First-principles data

According to diffusion Monte Carlo on cohesion (with LDA's fixed nodes, against r2SCAN+rVV10), SeI2O6 (space group C2/c) has a ΔE_coh (DMC − DFT) of -0.25 eV atom⁻¹.

At the diffusion Monte Carlo on cohesion (with LDA's fixed nodes, against r2SCAN+rVV10) level, BeLiN (space group P21/c) shows a ΔE_coh (DMC − DFT) of -0.20 eV atom⁻¹.